DFT results

* monoclinic CaIrO4 (space group P2_1/c, #14), Ru substituting for Ir, 1 in 4: r2SCAN density of states within about 0.4 eV of the Fermi level 0.458 states/eV per atom, spin polarisation near the Fermi level 45.40 %, net spin moment of the cell 4.995 μB, largest spin moment on one atom 1.011 μB
* cubic RuCuAl2 (space group Fm-3m, #225), Cd substituting for Al, 1 in 16: PBEsol substitution energy 1.61 eV
* trigonal Ti2SnS6 (space group P-31m, #162), In substituting for Ti, 1 in 6: r²SCAN+D3(BJ) substitution energy 3.52 eV
* Fe3Al2Si (space group P-3m1): BEEF-vdW (remark: doubtful: the run may have ended in a false, metastable or unconverged electronic or spin state) density of states within about 0.4 eV of the Fermi level 0.999 states/eV per atom, largest spin moment on one atom 0.001 μB
* cubic K2NaRhF6 (space group Fm-3m, #225), (110) face, 5.9 Å film: PBEsol electron affinity 2.94 eV
* cubic La2IrPd (space group Fm-3m, #225): PBEsol density of states within about 0.4 eV of the Fermi level 0.605 states/eV per atom
* ZrTiI4, Nb substituting for Zr in a sheet, 1 in 6: HISS (remark: doubtful) ionization potential 4.59 eV
* rhombohedral KNa2Au3P2 (space group R-3m, #166): r2SCAN lattice constant a 5.863 Å, lattice constant c 18.78 Å